Simulation summary

## SrAu2SnSe4 in I222, at 2 GPa
DFT-r2SCAN results
cell volume per atom: 26.9 A^3/atom